According to r²SCAN, B3C3N2 in P-6m2, hexagonal has a formation energy of -0.59 eV/atom.